Simulation summary

nickel monosilicide (NiSi) in Pnma, orthorhombic, osmium substituting for nickel (Os(Ni)); r²SCAN; Os Bader charge: -1.67 e; local magnetic moment on Os: 0 Bohr magnetons; trace of the relaxation volume tensor: 6.0 Å^3; shortest Os-Si interatomic distance: 2.33 Å; shortest Os-Ni interatomic distance: 2.68 Å
niobium(III) nitride (NbN) in P-6m2, hexagonal, vacancy-mediated migration of osmium, N-site substitutional–vacancy pair, vacancy also on the N site; r²SCAN; Bader charge of Os in the lowest-energy configuration: -1.44 e; magnetic moment of Os in the lowest-energy state: 0 Bohr magnetons; defect-induced volume change upon relaxation, lowest-energy state: 16.4 Å^3; shortest Os-N distance in the lowest-energy state: 2.25 Å; shortest Os-Nb distance in the lowest-energy state: 2.29 Å